Calculated properties

compound & space group & functional & remark & mixing enthalpy with respect to Pm-3m PtCu$_{3}$ and Pm-3m PtAg$_{3}$ [meV per atom] \\
\hline
Ag$_{3}$Cu$_{3}$Pt$_{2}$ & #69 & DFT (r2SCAN) & doubtful: the cell and its end members may not have kept one structure & 84.21 \\